Computed values

r2SCAN+rVV10 gives substitutional defect Cr_W in an unsupported 2H-WS<sub>2</sub> sheet one monolayer thick a thermodynamically stable charge state with the Fermi level at mid-gap of 0.00 e.
dielectric-dependent range-separated hybrid r2SCAN gives substitutional defect Co_W in an unsupported 2H-WSe<sub>2</sub> sheet one monolayer thick a thermodynamically stable charge state with the Fermi level at mid-gap of 0.00 e, a most positive thermodynamically stable charge of 1 e and a lowest accessible stable charge state q of -2 e.
rev-vdW-DF2 predicts that a vacancy of Se beside a vacancy of Se in the same plane in free-standing monolayer SnSe (puckered) has a thermodynamically stable charge state with the Fermi level at mid-gap of 0.00 e.
r2SCAN+rVV10 gives the W adatom on the Se side of free-standing monolayer Janus 2H-WSSe a thermodynamically stable charge state with the Fermi level at mid-gap of 0.00 e.
r2SCAN+rVV10 gives substitutional molybdenum on the sulfur sublattice of a suspended 2H-MoS<sub>2</sub> monolayer at 2% compressive biaxial strain a thermodynamically stable charge state with the Fermi level at mid-gap of 0.00 e.
rev-vdW-DF2 gives Si on an outer site of N in free-standing monolayer WSi2N4 a thermodynamically stable charge state with the Fermi level at mid-gap of -1 e.
rev-vdW-DF2 gives a vacancy of Pt beside a vacancy of Se in free-standing monolayer 1T-PtSe2 a thermodynamically stable charge state with the Fermi level at mid-gap of 0.00 e.
rev-vdW-DF2 gives Sn-for-Ga substitution in a freestanding monolayer of GaSe a thermodynamically stable charge state with the Fermi level at mid-gap of 1 e.
dielectric-dependent range-separated hybrid r2SCAN gives As on Se's site in free-standing monolayer 2H-MoSe2 a thermodynamically stable charge state with the Fermi level at mid-gap of -1 e, a most positive thermodynamically stable charge of 1 e and a lowest accessible stable charge state q of -1 e.
rev-vdW-DF2 predicts that intralayer interstitial H in free-standing monolayer ZrS<sub>2</sub> (1T phase) has a thermodynamically stable charge state with the Fermi level at mid-gap of 1 e.
HSE06 predicts that substitutional Ge on the S site in freestanding 1T-HfS<sub>2</sub> monolayer (remark: a further charge may be stable; a charge is only barely stable) has a thermodynamically stable charge state with the Fermi level at mid-gap of 2 e, a most positive thermodynamically stable charge of 2 e and a lowest accessible stable charge state q of -1 e.
rev-vdW-DF2 gives the Au adatom defect in free-standing monolayer h-BN a thermodynamically stable charge state with the Fermi level at mid-gap of 0.00 e.